We ran r2SCAN on Ga3 V4 Zn1 (Pmna) and found that its net magnetic moment μ is 0.1 Bohr magnetons per atom.